According to OFR2, MgCr6P4 (P-6m2) (remark: doubtful) has an electronic density of states near the Fermi level (within about 0.4 eV) of 0.834 states/eV per atom, a spin polarization near EF of -25.21 % and a maximum site-projected spin moment of 1.013 μ_B. According to HISS, Mo3CAs (Cmcm) has a mean atomic volume of 13 Å³ per atom. According to DFT-PBEsol, the neutral H interstitial (H_{i}) in BaMg2Ag4 (I4/mmm) (28-atom simulation cell) has an electronic density of states near the Fermi level (within about 0.4 eV) of 0.375 states/eV per atom. According to DFT-HSE06, Pb2CdSeTe2 (P3m1) has a calculated largest spacing between adjacent energy levels near the Fermi level of 0.711 eV and a calculated occupied-unoccupied gap of 0.711 eV.